Compound; Case; Theory; Isotropic part of the ¹⁷O hyperfine tensor [MHz]; Uniaxial hyperfine constant b of the oxygen-17 nucleus (A∥ = a + 2b) [MHz]; ¹⁷O quadrupolar coupling constant CQ [MHz]; Asymmetry parameter of the electric-field-gradient (EFG) tensor; Voronoi spin population of the atom [electrons]; Ns↑ − Ns↓ in the atom's PAW sphere [electrons]
α-quartz SiO2; B_Si–Ga_Si, charge -1, spin 1/2, about C1 symmetry, nucleus: O with 1 B at 1.44 Å and 1 Si at 1.60 Å, 2.3 Å from the atom with the most spin; HSE06 hybrid DFT; -17.3; -12.6; -5.85; 0.17; 0.068; 0.003